Simulation summary

Within r2SCAN+rVV10, tetragonal CaTe2 (space group P4/nmm, no. 129) is found to have a density of 5.39 g/cm³, a cohesive energy of 3.52 eV/atom and a states at Fermi level of 0.649 per eV per atom. Within DFT-r2SCAN, CaYN3 (space group Cm) is found to have a density of 4.16 g/cm³, an energy above competing phases of 99 meV/atom and a cohesive energy of 5.19 eV/atom. Within r2SCAN+rVV10, monoclinic Nb2B2O11C2 (space group Cm, no. 8) is found to have a density of 2.31 g/cm³, an energy above competing phases of 160 meV/atom and a cohesive energy of 6.51 eV/atom. Within DFT-r2SCAN, cubic Rh4Ca3Ge4 (space group I-43m, no. 217) is found to have a density of 6.32 g/cm³, an energy above competing phases of 19 meV/atom, a cohesive energy of 4.79 eV/atom and a states at Fermi level of 0.38 per eV per atom. ScFeIr6 (space group Fm-3m) was studied in DFT-r2SCAN, where its density equals 18.07 g/cm³, its energy above competing phases equals 57 meV/atom, its cohesive energy equals 6.78 eV/atom and its states at Fermi level equals 0.91 per eV per atom. BaPtS2 (space group P4/mbm) was studied in r2SCAN+rVV10, where its density equals 7.20 g/cm³, its energy above competing phases equals 27 meV/atom and its cohesive energy equals 5.08 eV/atom. tetragonal ordered K0.5Na0.5BH4 (space group P-4m2, no. 115) was studied in r2SCAN+rVV10, where its density equals 1.09 g/cm³, its energy above competing phases equals 34 meV/atom and its cohesive energy equals 3.17 eV/atom. TaN (space group P63/mmc) was studied in DFT-r2SCAN, where its density equals 15.21 g/cm³, its cohesive energy equals 7.43 eV/atom and its states at Fermi level equals 0.377 per eV per atom. In experiments on TaN (hexagonal, P-62m), the cohesive energy is 7.8 eV per atom (atomization enthalpy at 298 K, thermochemical cycle). In experiments on TaN (phase not stated), the density is 13.8 g/cm³ (given as specific gravity). Within DFT-r2SCAN, NaSrP (space group P-62m) is found to have a density of 3.09 g/cm³, an energy above competing phases of -81 meV/atom and a cohesive energy of 3.07 eV/atom. rhombohedral InHgRh3S2 (space group R-3m, no. 166) was studied in DFT-r2SCAN, where its density equals 9.04 g/cm³ and its states at Fermi level equals 0.48 per eV per atom. trigonal ZrBa3Sb2O9 (space group P3m1, no. 156) was studied in DFT-r2SCAN, where its density equals 6.48 g/cm³ and its cohesive energy equals 5.49 eV/atom. Within r2SCAN+rVV10, rhombohedral La2TeI2 (space group R-3m, no. 166) is found to have a density of 5.67 g/cm³, an energy above competing phases of -5 meV/atom, a cohesive energy of 4.51 eV/atom and a states at Fermi level of 0.50 per eV per atom. Within r2SCAN+rVV10, rhombohedral Ge2As (space group R-3m, no. 166) is found to have a density of 5.29 g/cm³, an energy above competing phases of 37 meV/atom, a cohesive energy of 3.73 eV/atom and a states at Fermi level of 0.04 per eV per atom. Within r2SCAN+rVV10, Sr3SnS (space group Pnma) is found to have a density of 3.92 g/cm³, an energy above competing phases of 54 meV/atom and a cohesive energy of 3.88 eV/atom. rhombohedral ThLaP2 (space group R-3m, no. 166) was studied in DFT-PBEsol, where its density equals 7.06 g/cm³ and its states at Fermi level equals 0.40 per eV per atom. monoclinic ordered Na0.5Li0.5NbO3 (space group Pc, no. 7) was studied in DFT-r2SCAN, where its density equals 4.55 g/cm³, its energy above competing phases equals 18 meV/atom and its cohesive energy equals 6.01 eV/atom.